Calculated properties

compound	symmetry	theory	remark	enthalpy of mixing ΔH_mix from the P3m1 end members KNaSbH and KNaAsH [meV/atom]
Na3K3Sb2AsH3	R3, No. 146	SOGGA	doubtful: it includes the strain energy of another functional's geometry	2.004
Na3K3SbAs2H3	R3, No. 146	HSE06	doubtful: it includes the strain energy of another functional's geometry	2.764